Calculated properties

r2SCAN ΔSCF on r2SCAN+rVV10 geometries run on clean C54-TiSi₂(001), surface Ti atom (bonded to H and 8 Si, and to C and Co of the adsorbate; level with the adsorbate-free surface's top heavy atom) beside intact adsorbed CoCp2, at a coverage of 0.64/nm² (remark: its lab check passed, but had no case like this; the thin slab distorts; the surface is metastable, as it has a lower form; partly dissociated, with a bond stretched by over 18%) finished: Ti 2p3/2 CLS relative to the substrate component = 0.55 eV, Ti 2p3/2 XPS shift due to initial-state effects, measured from the substrate's own peak = 0.82 eV, core-hole screening contribution to the Ti 2p3/2 BE shift relative to the substrate signal = -0.27 eV
r2SCAN+rVV10 run on lone N ad-atom on Ir(111) finished: nearest-neighbor Ir distance at the lowest-energy site = 1.94 Å, height above the topmost atom of the clean surface at the most stable adsorption site = 1.13 Å, net atomic charge from Bader analysis at the most stable site = -0.79 e, absolute Hirshfeld spin moment of the adatom at its most stable site = 0.00 μ_B, E_hcp − E_fcc = -0.093 eV
rev-vdW-DF2 run on conversion of adsorbed NH₃ and adsorbed oxygen into adsorbed NH₂ and adsorbed OH on Co/Si-terminated CoSi(100) finished: d(N–H) at the transition state for the bond being cleaved = 3.02 Å, H–O distance in the transition state, forming bond = 0.98 Å, ν_imag of the transition state (magnitude, slab frozen) = 124 cm^-1, q_Bader(ads) at the TS = -1.11 e, ZPE correction to the forward barrier = -0.08 eV
RPBE//rev-vdW-DF2 run on dissociation of adsorbed Ta(CH₂)(CH₃) into adsorbed Ta(CH₃) and CH₂ on the Al-terminated Al₃Ta(110) surface (remark: the saddle has no imaginary mode on a rigid slab) finished: energy barrier for the surface reaction from the adsorbed initial state = 0.90 eV
r²SCAN run on Si in Fd-3m, brittle cleavage on a (111) plane containing an interstitial hydrogen layer, Γ_H = 15.61 nm⁻² (2 per primitive 2D cell), cell charge q = 0, cleaved between atomic planes spaced by 2.36 Å (remark: the guests by themselves already part the crystal; on a k-mesh that may miss the band edges) finished: calculated Eg (rigid opening δ = 2.2 Å) = 1.05 eV
transition-state theory on ωB97M-V//r2SCAN+rVV10 run on methylated amorphous SiO₂ with 2.8 Si-CH₃/nm² and 1.4 OH/nm² (model of SiOCH), reaction O-H* + TiBr4 → O-TiBr3* + HBr, 1.45 nm² supercell, gas pressure 10 Pa (remark: r2SCAN+rVV10 missed its lab check on sticking probabilities; one patch of a glass that a learned potential made; the slab may have a lower form) finished: log10 of the net rate per site in s⁻¹ at 150 °C, ignoring competing reactions = -0.6, log10 of the net rate per site in s⁻¹ at 250 °C, ignoring competing reactions = -0.6, log10 of the net rate per site in s⁻¹ at 350 °C, ignoring competing reactions = -0.6, log10 of the net rate per site in s⁻¹ at 450 °C, ignoring competing reactions = -0.6
r2SCAN molecular dynamics run on N₄Si₃, N primary knock-on atom (PKA), β-Si3N4 structure, on a threefold axis, bonded to 3 Si, 182-atom cell at 0 K, kicked along [-0.81 1 -0.19 -0.42], 18° from pointing at a bonded neighbour, on a line that passes 0.6 Å from the Si atom 1.6 Å ahead, one trajectory after a recoil of 32.6 eV finished: E_pot(t = 291.49 fs) − E_pot(perfect crystal) = 15.57 eV
ωB97X-D3(BJ) run on the gas-phase ligand exchange MoO2Br2 + Zn(C2H5)2 → MoO2(C2H5)Br + Zn(C2H5)Br finished: bond length r(Mo–Br) (reactant 1, reacting bond) = 2.38 Å, MBO of the reacting Mo–Br bond in reactant 1 = 1.03, Hirshfeld partial charge on the Mo atom of the first reactant = 0.83 e, reacting Zn-C bond distance in reactant 2 = 1.96 Å, BO_Mayer(Zn–C) of the reacting bond in reactant 2 = 0.97, Hirshfeld charge of the zinc atom in the second reactant = 0.48 e
HSE06 on r2SCAN geometries run on a-InZnO (In:Zn = 1:1), O atom (bonded to 2 In and 2 Zn; 3.82 Å from the defect) at interstitial H (charge -1; as a hydroxyl; nearest metals Zn at 2.4 Å, Zn at 2.6 Å, Zn at 2.7 Å, Zn at 2.7 Å and Zn at 2.9 Å) (remark: such values missed their lab check; a learned potential made the glass; it may ionize in a larger cell; metals trap two of the electrons, and in HSE06 such forms are almost never as stable as charge +1; includes a lasting rearrangement of the glass) finished: ¹⁷O NMR quadrupolar coupling parameter C_Q = -1.39 MHz
ωB97M-V//ωB97X-D3(BJ) run on gaseous IrHCl4 (remark: the singlet is spin-contaminated, so the true gap may be twice this; strong spin-orbit coupling is left out) finished: E(singlet) − E(triplet) = 21.1 kJ/mol
r²SCAN run on amorphous In-Ga-Zn-O (In:Ga:Zn = 3:1:1), O atom (bonded to 4 In; 3.44 Å from the defect) at interstitial H (charge -1; as a hydroxyl; nearest metals In at 2.5 Å, In at 2.6 Å, In at 2.7 Å, Zn at 2.8 Å and In at 2.8 Å) (remark: such values missed their lab check; a learned potential made the glass; metals trap two of the electrons, and in HSE06 such forms are almost never as stable as charge +1; includes a lasting rearrangement of the glass) finished: ¹⁷O NMR quadrupolar coupling parameter C_Q = 3.30 MHz, asymmetry parameter η of the electric field gradient tensor = 0.09
r2SCAN+rVV10 run on substitutional N on one S site with an adjacent S vacancy on the opposite side of free-standing monolayer 2H-WS₂ (remark: not checked against measurements) finished: formation energy of the neutral defect, referenced to N₂ gas and α-S = 4.31 eV
rev-vdW-DF2 run on H loss from CH₃C(CH₃)NH* to give CH₃C(CH₃)N* and H* on the N-terminated (10-11) facet of epsilon-TaN finished: d(N–H) at the transition state for the bond being cleaved = 1.40 Å, ν_imag of the transition state (magnitude, slab frozen) = 1393 cm^-1, q_Bader(ads) at the TS = -1.08 e, ZPE correction to the forward barrier = -0.14 eV
r2SCAN ΔSCF on r2SCAN+rVV10 geometries run on bare Mo(110), Si atom (in C4H12NSi; bonded to N and 2 C, and to 2 Mo of the surface) of reacted SiMe3(NMe2) (split into C4H12NSi (on Mo) and CH3 (on Mo)), coverage 0.89 per nm² (remark: not checked against measurements; other products may be lower) finished: core-level Si 2p3/2 binding-energy shift (relative to Si bonded to N and 3 C in gaseous SiMe3(NMe2), after adding the adsorbate-free surface's work function) = -0.92 eV, initial-state part of the Si 2p3/2 shift (relative to Si bonded to N and 3 C in gaseous SiMe3(NMe2), after adding the adsorbate-free surface's work function) = 1.89 eV, final-state (screening) part of the Si 2p3/2 shift (relative to Si bonded to N and 3 C in gaseous SiMe3(NMe2), after adding the adsorbate-free surface's work function) = -2.81 eV
r2SCAN + spin-orbit coupling run on AlZr₂ in I4/mcm, geometry optimized at the r²SCAN level finished: a-axis ρ₀λ figure of merit in the constant-mean-free-path approximation = 15.4 ×10⁻¹⁶ Ω m², resistivity–mean free path product for transport along c, constant-λ approximation = 9.70 ×10⁻¹⁶ Ω m², ρλ product (constant mean free path, from the direction-averaged conductivity) = 12.9 ×10⁻¹⁶ Ω m²
r2SCAN+rVV10 run on amorphous Si₂₈B₂₄N₅₄C₈H₁₀ cell representing SiBCN with 8 at.% H, one triplet O2 molecule, most favorable site in one cell, center to nearest glass atom 3 Å before insertion, shortest contact after insertion 2.94 Å for O–H, no thermal motion (remark: the glass is a bond-switching model; bonds of the glass change; the search can miss sites where the gas takes an electron or reacts; counted from a lower form of the glass) finished: harmonic vibrational frequency of the guest's highest mode with the glass atoms frozen = 1600 cm^-1, 2nd largest harmonic wavenumber of the guest species with the host immobilized = 110 cm^-1, harmonic vibrational frequency of the guest's 3rd highest mode with the glass atoms frozen = 90 cm^-1, rigid-host harmonic frequency ω of guest mode 4 (in descending order of frequency) = 70 cm^-1, rigid-host harmonic frequency ω of guest mode 5 (in descending order of frequency) = 60 cm^-1, rigid-host harmonic frequency ω of guest mode 6 (in descending order of frequency) = 50 cm^-1
ωB97X-D3(BJ) run on gaseous InH2(NHMe)⁻, doublet, anion of: dihydrido(methylamido)indium finished: Hirshfeld charge of the indium atom = -0.10 e, Hirshfeld charge on each terminal H atom bonded to the central In = -0.23 e, Hirshfeld charge on the methylamido ligand = -0.45 e, Hirshfeld spin population on the In atom = 0.76, Hirshfeld Nα − Nβ for each terminal H on the central In = 0.07, Hirshfeld spin population on the methylamido ligand = 0.11
LC-ωPBE-D3(BJ)/SMD//B3LYP-D4 with no outer waters run on the aqueous equilibrium [Hf(OH)4(H2O)2] + C3H6O3 ⇌ [Hf(C3H4O3)(OH)2(H2O)3] + H2O, ligand, in any protonation state: L-lactate (remark: not checked against measurements, and ωB97M-V/SMD's mean absolute error on binding constants is 8.1 log units) finished: log10(Keq) at T = 25 °C = 4.9
HSE06 (relaxed in HSE06) run on O interstitial in 4:1:1 (In:Ga:Zn) amorphous In-Ga-Zn oxide, at a site where it rests at charge 0 as a peroxide ion, with O bonded to In at 2.32 Å, In at 2.35 Å, Zn at 2.49 Å, and O bonded to In at 2.24 Å, In at 2.27 Å, In at 2.62 Å (remark: a learned potential made the glass; not checked against measurements, and a related check on crystals missed; one site in one model; includes a lasting rearrangement of the glass) finished: (-/0) CTL below the CBM = 0.15 eV, (2-/-) CTL below the CBM = 1.09 eV, (2-/0) CTL above the VBM = 1.73 eV, (-/0) CTL above the VBM = 2.20 eV, (2-/-) CTL above the VBM = 1.26 eV
r2SCAN + T-matrix run on α-Ge, Alᵢ defect, in the q = +1 charge state (remark: not checked against measurements) finished: phonon frequency at the scattering resonance = 4.2 THz
RPBE//rev-vdW-DF2 run on MoF₆* dissociation to MoF₅* + F* over Si-precovered, Si-terminated tetragonal MoSi₂(112) (16.9 adatoms/nm²), supercell area of 1.24 nm² (remark: the surface itself rearranges; the layer rearranges into a lower form than its reference; an adsorbed state may be short-lived; a ligand has nearly left the adsorbed molecule; the layer has a lower arrangement that the search missed; counts from the reactant's rearranged layer; only an estimate, as no saddle converged; further bonds break past the saddle; the top lies below the separated reactants or products) finished: reverse activation barrier from the separately adsorbed products = 0.13 eV
TASK on r2SCAN+rVV10 geometries run on W-site-doped 2H-WSe₂ (P63/mmc) with an atomic ratio Ta/(W + Ta) of 4.17% (6.7×10²⁰ cm⁻³), layered bulk, neutral dopants in a periodic supercell, undoped r2SCAN+rVV10 lattice parameters, without SOC (remark: the same calculation in HSE06 missed its lab check) finished: calculated bandgap shift upon doping, measured between the host-like band edges = -0.047 eV
rev-vdW-DF2 run on bare W(110), ordered monolayer of the carboxylic acid C3H6O2 (R-COOH → RCOO* + ½ H2, R = ethyl) (remark: not checked against measurements; a small difference, which magnifies errors; at one density or more, a carboxylate has bent over, and binds through its carbon too) finished: reaction energy per additional molecule as coverage goes from 3.54 to 4.04 nm⁻² (negative if favourable) = -2.5 eV
r2SCAN+rVV10 run on SiN:H (Si-rich, amorphous, H content 13 at.%, model Si₅₂N₅₆H₁₆), reaction Si-H + HF → Si-F + H2 of one molecule with one Si-H bond, local environment of one 1.47 Å bond selected for an energetically low transition state: target Si linked to 1 H and 3 N, outgoing H to 1 Si (remark: not checked against measurements; the glass is a bond-switching model) finished: energy of the unreacted molecule adjacent to the bond vs. the isolated molecule and guest-free glass = 0.85 eV
ωB97M-V/SMD//B3LYP-D4 run on fourth transition state in the aqueous cleavage of the Si-N bond of Si(NH2)3-N(CH3)SiH3 (a cluster model of SiCN) by water, 3 further explicit waters, in pure water, associative path; at this point: Si-N breaks finished: Si-N WBO (bond to leaving group) = 0.23, charge of the central Si in Knizia's intrinsic atomic orbital scheme = 1.71 e, IAO charge on the leaving N = -0.81 e
RPBE//rev-vdW-DF2 run on breakdown of CCHCH₂CCCHCHC already adsorbed on rhodium (211) into CCH₂CHC* and CCHCHC* finished: energy barrier for the surface reaction from the adsorbed initial state = 1.65 eV
HSE06 run on O vacancy decorated with 2 F atoms close to the a-Al₂O₃/bixbyite-In₂O₃(001) interface, 5.2 Å into the a-Al₂O₃ from interface 1 (remark: one site in one model; not checked against measurements) finished: total detachment energy of 2 F to free atoms at unchanged charge state 0 = 11.74 eV
r2SCAN+rVV10 run on a free-standing (100) film of 8 cation layers cut from rock salt (Fm-3m) MgO, 2×2 cell, with 1 H2O taken up on each face per 35 Å² cell (remark: this method missed its lab check) finished: surface energy σ (mean of both faces, relative to the crystal and free H2O at 0 K) = 0.98 J m⁻², mean H₂O uptake energy per molecule, relative to the adsorbate-free film (negative if downhill) = -0.668 eV
rev-vdW-DF2//r2SCAN+rVV10 run on initially bare TiN(100) with 2.8 × 10¹⁴ N cm⁻² replaced by O, reaction N(surface) + 1/2 O2(g) → O(surface) + 1/2 N2(g), 0.71 nm² supercell (remark: not checked against measurements) finished: mean reaction energy between zero coverage and this coverage = -2.09 eV
PBE0-D3(BJ)/SMD//B3LYP-D4 with no outer waters run on substitution step from [Sb(OH)₄]⁻ to [Sb(H₂SiO₄)(OH)₂(H₂O)]⁻ in water (H₄SiO₄ consumed, H₂O released), ligand, in any protonation state: silicate (remark: not checked against measurements, and ωB97M-V/SMD's mean absolute error on binding constants is 8.1 log units) finished: log10(Keq) at T = 25 °C = 3.4
r2SCAN+rVV10 run on bare CuO(111), reaction Cu* + WF6(g) → [1 W in Cu's place, with 4 F adsorbed]* + CuF2(g) at a top Cu atom (originally bonded to 3 O), 1.39 nm² cell (remark: not checked against measurements; r2SCAN+rVV10 distorts this crystal's cell) finished: ΔE_conv = 0.57 eV
ωB97M-V//ωB97X-D3(BJ) run on gas-phase dissociation ZrMe(OMe)⁻ → ZrMe + OCH3⁻ (remark: not checked against measurements; a ground state's spin is unsure) finished: ΔE of dissociation at 0 K = 4.11 eV